Computed values

## low-density amorphous structure of InGaZnO$_4$ at 5.24 grams per cubic centimetre, Ga atom (bonded to 4 O at 1.82 to 1.86 Å), sample 2, generated by quenching, no defect introduced
r²SCAN with semicore states results
remark: such values missed their lab check; a learned potential made the glass
quadrupole coupling C_Q of ⁷¹Ga: 10.0 MHz